{"compound": "Cu substituting for Ti at the Σ3 (112)[1-10] symmetric tilt grain boundary in rock-salt TiN", "system": "Ti substitutional site, 1.0 Å off the boundary plane, 1 solute/0.88 nm²", "method": "r2SCAN meta-GGA", "remark": "not checked against measurements", "ΔE_seg from a substitutional site in bulk TiN (negative = attractive) [eV]": -0.73}